{"formula": "decomposition of molecularly adsorbed CN to surface-bound C and N on the iridium (111) face with a pre-existing N adlayer of 5.8 atoms/nm²", "case": "1.03 nm² cell", "xc": "RPBE//rev-vdW-DF2", "remark": "the barrier may be too high, as the path starts above the reactants' lowest state", "activation energy from the adsorbed reactant [eV]": 3.01, "activation energy of the reverse reaction from the separately adsorbed products [eV]": 1.51, "transition-state energy relative to that on the clean surface, both referenced to the gas phase [eV]": 1.55}